Simulation summary

[HSE] oxygen vacancy near the interface of germanium (001) with Al2O3, 0.6 Å into the amorphous Al2O3 from interface 2, the lower (001) face of Ge against Al2O3, at a site bonded to 1 Al + 2 Ge, Fermi level at the VBM of Ge, against O2 molecules (remark: one site in one model; includes a wider rearrangement of the stack; not converged with the cell's size; not checked against measurements): formation energy, charge state -2 = 5.28 eV
[r²SCAN+rVV10//rev-vdW-DF2] the reaction Mo(NH2)(PF3)3* → Mo(PF3)3* + NH2* on Mo/N-terminated β-Mo2N(001) (remark: the same calculation in rev-vdW-DF2 missed its lab check): activation barrier relative to the adsorbed reactant = 1.03 eV